r²SCAN gives RbGe₂N₃ [Cmc2₁] a distance to the next valence band of 0.25 eV.
r2SCAN+rVV10 gives K₄Ag₂AsP [Amm2] a distance to the next valence band of 0.24 eV.
r²SCAN gives IrSiS [P21] a distance to the next valence band of 0.00 eV.
r2SCAN+rVV10 predicts that K2USn2S6 [C2/m] has a distance to the next valence band of 0.38 eV.
r2SCAN+rVV10 gives CsRbAgAs [P21/m] a distance to the next valence band of 0.36 eV.
r²SCAN predicts that Cu2ZnSiTe2Se2 [Fmm2] has a distance to the next valence band of 0.14 eV.
r2SCAN+rVV10 predicts that CsAlTe₃ [P2₁/c] has a distance to the next valence band of 0.15 eV.
r²SCAN predicts that KBi₃O₄Cl₂ [Cmcm] has a distance to the next valence band of 0.00 eV.
r²SCAN gives KNa₄CuO₂Se [P4/mmm] a distance to the next valence band of 0.00 eV.
r²SCAN predicts that Bi₂GeO₅ [C2/c] has a distance to the next valence band of 0.00 eV.
r²SCAN predicts that TiRuIrAl [F-43m] has a distance to the next valence band of 0.00 eV.
r²SCAN gives Sr₃Ga₂P₄ [C2/c] a distance to the next valence band of 0.31 eV.
r2SCAN+rVV10 gives SbTeBr [P3m1] a distance to the next valence band of 1.15 eV.
r²SCAN gives V₂Te₂O₉ [P2₁/c] a distance to the next valence band of 0.00 eV.
r²SCAN gives Zr2Pd2InSb [I-42d] a distance to the next valence band of 0.00 eV.
r²SCAN gives CsNa₂SbO₄ [I-42m] a distance to the next valence band of 0.00 eV.